Calculated properties

Q: What does DFT-PBEsol give for ordered Zr0.5Ti0.5Si(010) (Pmc2_1, #26) (15.4 Å film)?
A: The E_surf is 2.5 J/m^2.

Task: estimate the DFT-PBE result for MoP2(100) (C2/m, #12) (14.9 Å film).
Answer: electron work function 4.6 eV

Q: What does DFT-PBEsol give for Al2GaP3(100) (Imm2, #44) (3.9 Å film)?
A: The average distance from each atom to its closest neighbor is 2.288 angstrom, the film thickness (nucleus to nucleus) is 2.321 angstrom and the closest atom–atom distance is 2.279 angstrom.

Q: What does HSE06@PBE give for BiNaSSe(11-20) (R3m, #160) (8.3 Å film)?
A: The calculated Eg^dir is 2.552 eV.

Task: estimate the DFT (LDA) result for a (110) slab of Cu (about 10 Å thick).
Answer: electron work function 4.5 eV

Task: estimate the DFT-PBE result for a (110) slab of AsIn (about 13 Å thick).
Answer: electron affinity 4.4 eV

Task: estimate the DFT-PBEsol result for a neutral strontium vacancy defect in Ga2H2Sr (P-3m1, #164) (40-atom cell, from the pure elements) (remark: doubtful).
Answer: formation energy E_f 3.7 eV

Q: What does DFT-r2SCAN give for As substituting for S (site 3 of 4) in Zn3Al2S6 (R3) (1 in 18)?
A: The substitutional energy is 2.5 eV.